bare amorphous Al2O3, reaction Al* + CH3OH(g) → Al(OCH3)* + H* (on O) at a top Al atom (originally bonded to 3 O), 1.11 nm² cell
functional: r2SCAN+rVV10
remark: not checked against measurements; one patch of a glass that a learned potential made
reaction energy of the ligand's uptake: -1.97 eV

amorphous SiO2 with 4.1 F per nm², reaction Si* + F* + HCl(g) → SiCl* + HF(g) at a top Si atom (originally bonded to 3 O and 1 F), 1.45 nm² cell
functional: r2SCAN+rVV10
remark: not checked against measurements; one patch of a glass that a learned potential made
reaction energy of the ligand's uptake: 0.58 eV

In2O3 (bixbyite), (111) surface, no adsorbates, reaction In(acac)2* + Hacac(g) → In(acac)3* + H* (on O) at a top In atom (originally bonded to 5 O), 1.78 nm² cell
functional: HSE06-D3(BJ)//r2SCAN+rVV10
remark: not checked against measurements; a state may be metastable; crowded by its periodic images
reaction energy of the ligand's uptake: -1.06 eV

F-terminated m-ZrO2(-111) (18.0 F nm⁻²), reaction ZrBr2* + F* + SiBr4(g) → ZrBr3* + SiFBr3(g) at a top Zr atom (originally bonded to already come out onto the surface, 6.4 Å from its site, and has 6 F), in a rebuilt form of the surface, 1.33 nm² cell
functional: RPBE//r2SCAN+rVV10
remark: not checked against measurements; a state may be metastable; the surface has many rebuilt forms, and lower ones may exist; the surface is metastable, as it has a lower form
reaction energy of the ligand's uptake: -0.11 eV

fluorinated β-Ga2O3(010), with 11.6 F per nm², reaction GaBr2* + F* + HBr(g) → GaBr3* + HF(g) at a top Ga atom (originally bonded to 3 F and 2 O), 1.37 nm² cell
functional: RPBE//r2SCAN+rVV10
remark: not checked against measurements; a state may be metastable; the surface is metastable, as it has a lower form
reaction energy of the ligand's uptake: -0.43 eV

α-AlF3(01-12) at its fivefold site, reaction Al* + CH3CN(g) → Al(CH3CN)* at a top Al atom (originally bonded to 5 F), 1.92 nm² cell
functional: r2SCAN+rVV10
remark: not checked against measurements
reaction energy of the ligand's uptake: -1.99 eV

clean amorphous HfO2 surface, reaction Hf(Me2amd)2* + H(Me2amd)(g) → Hf(Me2amd)3* + H* (on O) (Me2amd = N,N'-dimethylacetamidinate) at a top Hf atom (originally bonded to 5 O), 1.19 nm² cell
functional: RPBE//r2SCAN+rVV10
remark: not checked against measurements; a state may be metastable; crowded by its periodic images; one patch of a glass that a learned potential made; the last uptake includes an O atom's return to its site
reaction energy of the ligand's uptake: -0.22 eV

HfF4(100) with one added HfF4 unit, reaction Hf* + F* + HCl(g) → HfCl* + HF(g) at the added Hf atom (originally bonded to 6 F), 1.52 nm² cell
functional: r2SCAN+rVV10
remark: not checked against measurements
reaction energy of the ligand's uptake: 0.26 eV

fivefold-coordinated site on GaF3(01-12), reaction Ga(CH3)* + F* + CH4(g) → Ga(CH3)2* + HF(g) at a top Ga atom (originally bonded to 5 F), 2.01 nm² cell
functional: rev-vdW-DF2//r2SCAN+rVV10
remark: not checked against measurements; a state may be metastable
reaction energy of the ligand's uptake: 1.53 eV

fluorinated monoclinic ZrO2(-111), with 18.0 F per nm², reaction Zr* + PMe3(g) → Zr(PMe3)* at a top Zr atom (originally bonded to already come out onto the surface, 6.4 Å from its site, and has 6 F), in a rebuilt form of the surface, 1.33 nm² cell
functional: rev-vdW-DF2//r2SCAN+rVV10
remark: not checked against measurements; a state may be metastable; the surface has many rebuilt forms, and lower ones may exist; the surface is metastable, as it has a lower form
reaction energy of the ligand's uptake: -1.05 eV

bare CoO(100), reaction Co(HCOO)* + HCOOH(g) → Co(HCOO)2* + H* (on O) at a top Co atom (originally bonded to 5 O), 1.42 nm² cell
functional: HSE06-D3(BJ)//r2SCAN+rVV10
remark: not checked against measurements; a structure isn't fully relaxed
reaction energy of the ligand's uptake: -0.95 eV

InF3 (01-12) surface, reaction In(OCH3)* + F* + CH3OH(g) → In(OCH3)2* + HF(g) at a top In atom (originally bonded to 6 F), 1.17 nm² cell
functional: ωB97M-V//r2SCAN+rVV10
remark: not checked against measurements
reaction energy of the ligand's uptake: 0.19 eV

fivefold-coordinated site on ScF3(100), reaction Sc(CH3)* + F* + CH4(g) → Sc(CH3)2* + HF(g) at a top Sc atom (originally bonded to 5 F), 1.62 nm² cell
functional: ωB97M-V//r2SCAN+rVV10
remark: not checked against measurements; a state may be metastable
reaction energy of the ligand's uptake: 3.39 eV

β-ZrF4(100) with one extra ZrF4 unit, reaction ZrCl3* + F* + SiCl4(g) → ZrCl4* + SiFCl3(g) at the added Zr atom (originally bonded to 6 F), 1.54 nm² cell
functional: r2SCAN+rVV10
remark: not checked against measurements; a state may be metastable
reaction energy of the ligand's uptake: -0.02 eV

clean w-ZnO(10-10), reaction ZnCl2* + CO(g) → ZnCl2(CO)* at a top Zn atom (originally bonded to 3 O), 1.34 nm² cell
functional: ωB97M-V//r2SCAN+rVV10
remark: not checked against measurements; a state may be metastable
reaction energy of the ligand's uptake: -0.20 eV

β-ZrF4 (100) surface, reaction Zr* + pyridine(g) → Zr(py)* (py = pyridine) at a top Zr atom (originally bonded to 6 F), 1.54 nm² cell
functional: ωB97M-V//r2SCAN+rVV10
remark: not checked against measurements
reaction energy of the ligand's uptake: -1.80 eV